Calculated properties

Within r2SCAN, ordered CdS0.75Te0.25 (C2/m, monoclinic) is found to have a density of 6.238 g/cm³, a mean distance to the nearest neighbour of 2.709 Å, a lattice constant a of 13.20 Å, a lattice constant b of 3.971 Å, a lattice constant c of 6.952 Å and a β of the conventional cell of 100.2 °.
Within r2SCAN, Ti2Pd3Au4 (C2/m, monoclinic) is found to have a density of 13.91 g/cm³, a mean distance to the nearest neighbour of 2.733 Å, a lattice constant a of 9.133 Å, a lattice constant b of 3.918 Å, a lattice constant c of 8.554 Å and a β of the conventional cell of 110.2 °.
La4AsSe3 (R-3m, rhombohedral) was studied in r2SCAN, where its density equals 6.265 g/cm³, its mean distance to the nearest neighbour equals 3.046 Å, its lattice constant a equals 4.335 Å, its lattice constant c equals 42.38 Å and its mean distance from the Se site to its 6 nearest neighbours equals 3.072 Å.
Within r²SCAN+rVV10, RuTeCl (P-1, triclinic) (P-1 chemical order, 54% hetero-pairs) is found to have a density of 6.409 g/cm³, a mean distance to the nearest neighbour of 2.453 Å, a lattice constant a of 6.132 Å, a lattice constant b of 6.832 Å and a lattice constant c of 7.651 Å.
Cd3SnSeTe3 (R3m, rhombohedral) was studied in PBEsol, where its density equals 7.142 g/cm³, its mean distance to the nearest neighbour equals 2.956 Å, its lattice constant a equals 4.238 Å, its lattice constant c equals 41.14 Å and its mean distance from the Cd site to its 6 nearest neighbours equals 2.976 Å.
Tl2PdF3Br (Amm2) was studied in PBEsol, where its density equals 7.147 g/cm³, its mean distance to the nearest neighbour equals 2.274 Å, its lattice constant a equals 3.803 Å, its lattice constant b equals 9.780 Å, its lattice constant c equals 8.147 Å and its mean distance from the Tl site to its 6 nearest neighbours equals 2.849 Å.
Ni2Pd2Au3In2 (P1) (P1 order) was studied in r2SCAN, where its density equals 13.38 g/cm³, its mean distance to the nearest neighbour equals 2.697 Å, its lattice constant a equals 4.653 Å, its lattice constant b equals 7.488 Å and its lattice constant c equals 8.932 Å.
Hf4WMn5 (P4/mmm, tetragonal) was studied in PBEsol, where its density equals 13.24 g/cm³, its mean distance to the nearest neighbour equals 2.652 Å, its lattice constant a equals 3.074 Å, its lattice constant c equals 15.56 Å and its mean distance from the Hf site to its 8 nearest neighbours equals 2.695 Å.